Compound, Symmetry, Case, Theory, Remark, Magnetic moment [Bohr magnetons per atom], measured
orthorhombic CuCoAgTi, Pmmm, in the TiRhCoCu lattice, mBEEF, doubtful, 0.03, -
tetragonal Mn3Ru5, I4/mmm, -, LDA, not the ground state, 0.26, -
monoclinic Cd5V4O12, C2/c, in the V4Mn5O12 lattice, HSE06, -, 0.29, -
monoclinic AlNiCl6, C2/m, "(100) biaxial strain, ε = +3%", r2SCAN+rVV10, -, 0.12, -
tetragonal NiPd2Fe4Mn, P4/mmm, "ε_[100] = +2.4%, uniaxial", r²SCAN, -, 2.14, -
Pb2RuTaO6, P4/mmm, at 10 GPa, TPSS, -, 0.10, -
RbCrSe2, R-3m, on the lattice of CsCrSe2, HSE06, -, 0.75, -
rhombohedral NiGaInScO6, R3, -, HSE06, -, 0.10, -
orthorhombic Ni3Co5, Cmmm, "ε_[100] = +0.75%, uniaxial", PBEsol, -, 1.25, -
tetragonal Al4SnFe5, P4/mmm, -, PBEsol, -, 0.26, -
rhombohedral CoFe, R-3m, -, rMS-RPBEl, -, 2.20, CoFe (Pm-3m): saturation moment per atom 2.4 μB (nearly complete atomic order)
Co3Ni2Cu2, R3m, at 6 GPa, MS-B86bl, -, 0.93, -